{"compound": "tetragonal F5H4Na", "space_group": "I4_1/a", "method": "r2SCAN", "average net Bader charge per Na atom [e]": 0.93, "average net Bader charge per H atom [e]": 0.75, "average net Bader charge per F atom [e]": -0.79}
{"compound": "monoclinic Au2Mg5", "space_group": "C2/c", "method": "r2SCAN", "average net Bader charge per Mg atom [e]": 1.45, "average net Bader charge per Au atom [e]": -3.62}
{"compound": "rhombohedral Al4FeNi2", "space_group": "R-3m", "method": "r2SCAN", "average net Bader charge per Fe atom [e]": -1.33, "average net Bader charge per Ni atom [e]": -2.78, "average net Bader charge per Al atom [e]": 1.72}
{"compound": "BaMo3Se3", "space_group": "P63/m", "method": "r2SCAN", "average net Bader charge per Ba atom [e]": 1.44, "average net Bader charge per Mo atom [e]": 0.56, "average net Bader charge per Se atom [e]": -1.04}
{"compound": "monoclinic Ba8RhZn2", "space_group": "C2/m", "method": "r2SCAN+rVV10", "average net Bader charge per Ba atom [e]": 0.57, "average net Bader charge per Rh atom [e]": -1.85, "average net Bader charge per Zn atom [e]": -1.36}
{"compound": "orthorhombic In3Rh", "space_group": "Cmcm", "method": "r2SCAN", "average net Bader charge per Rh atom [e]": -0.95, "average net Bader charge per In atom [e]": 0.32}
{"compound": "rhombohedral Br2GeLu2", "space_group": "R-3m", "method": "r2SCAN+rVV10", "average net Bader charge per Lu atom [e]": 1.78, "average net Bader charge per Ge atom [e]": -2.06, "average net Bader charge per Br atom [e]": -0.75}
{"compound": "orthorhombic AuBa2Cu3", "space_group": "Fmmm", "method": "r2SCAN", "average net Bader charge per Ba atom [e]": 1.24, "average net Bader charge per Cu atom [e]": -0.48, "average net Bader charge per Au atom [e]": -1.03}
{"compound": "monoclinic Co3O6Tl", "space_group": "C2/m", "method": "r2SCAN+U", "average net Bader charge per Tl atom [e]": 1.62, "average net Bader charge per Co atom [e]": 1.50, "average net Bader charge per O atom [e]": -1.02}
{"compound": "monoclinic AsCo2Hf4P", "space_group": "Pm", "method": "r2SCAN", "average net Bader charge per Hf atom [e]": 1.53, "average net Bader charge per Co atom [e]": -1.48, "average net Bader charge per As atom [e]": -1.52, "average net Bader charge per P atom [e]": -1.65}
{"compound": "monoclinic I4LiU", "space_group": "C2/m", "method": "r2SCAN+rVV10", "average net Bader charge per Li atom [e]": 0.91, "average net Bader charge per U atom [e]": 1.84, "average net Bader charge per I atom [e]": -0.69}
{"compound": "orthorhombic CH6ClNO", "space_group": "Pbcm", "method": "r2SCAN+rVV10", "average net Bader charge per C atom [e]": 0.27, "average net Bader charge per H atom [e]": 0.31, "average net Bader charge per O atom [e]": -0.76, "average net Bader charge per N atom [e]": -0.63, "average net Bader charge per Cl atom [e]": -0.75}
{"compound": "SrMg6In2", "space_group": "P4/mmm", "method": "r2SCAN", "average net Bader charge per Sr atom [e]": 1.37, "average net Bader charge per Mg atom [e]": 0.51, "average net Bader charge per In atom [e]": -2.22}
{"compound": "monoclinic Br5Ca4Sb", "space_group": "C2/m", "method": "r2SCAN+rVV10", "average net Bader charge per Ca atom [e]": 1.51, "average net Bader charge per Sb atom [e]": -1.93, "average net Bader charge per Br atom [e]": -0.82}
{"compound": "monoclinic RhSe4V2", "space_group": "C2/m", "method": "r2SCAN", "average net Bader charge per Rh atom [e]": 0.32, "average net Bader charge per V atom [e]": 1.31, "average net Bader charge per Se atom [e]": -0.73}
{"compound": "triclinic Co3Mn3O16Sb2", "space_group": "P1", "method": "r2SCAN+U", "average net Bader charge per Co atom [e]": 1.59, "average net Bader charge per Mn atom [e]": 2.01, "average net Bader charge per Sb atom [e]": 3.05, "average net Bader charge per O atom [e]": -1.06}
{"compound": "ScFe3Rh4", "space_group": "P4/mmm", "method": "r2SCAN", "average net Bader charge per Sc atom [e]": 1.58, "average net Bader charge per Fe atom [e]": 0.61, "average net Bader charge per Rh atom [e]": -0.85}
{"compound": "CaC2-type C2Y", "method": "r2SCAN", "average net Bader charge per Y atom [e]": 1.97, "average net Bader charge per C atom [e]": -0.98}
{"compound": "monoclinic AgPPd4", "space_group": "C2/c", "method": "r2SCAN", "average net Bader charge per Pd atom [e]": -0.10, "average net Bader charge per Ag atom [e]": 0.10, "average net Bader charge per P atom [e]": 0.30}
{"compound": "KNaCmNbO5", "space_group": "P4/nmm", "method": "r2SCAN", "average net Bader charge per K atom [e]": 0.85, "average net Bader charge per Na atom [e]": 0.87, "mean net Bader charge per curium atom [e]": 2.15, "average net Bader charge per Nb atom [e]": 2.70, "average net Bader charge per O atom [e]": -1.32}
{"compound": "orthorhombic CrNdO3", "method": "r2SCAN+U", "average net Bader charge per Nd atom [e]": 2.20, "average net Bader charge per Cr atom [e]": 1.85, "average net Bader charge per O atom [e]": -1.35}
{"compound": "tetragonal As2La", "space_group": "I4_1/amd", "method": "r2SCAN", "average net Bader charge per La atom [e]": 1.61, "average net Bader charge per As atom [e]": -0.80}
{"compound": "orthorhombic AgLa", "space_group": "Pnma", "method": "r2SCAN", "average net Bader charge per La atom [e]": 1.26, "average net Bader charge per Ag atom [e]": -1.26}
{"compound": "Cr5SnS8", "space_group": "Cm", "method": "r2SCAN", "average net Bader charge per Cr atom [e]": 1.37, "average net Bader charge per Sn atom [e]": 0.91, "average net Bader charge per S atom [e]": -0.97}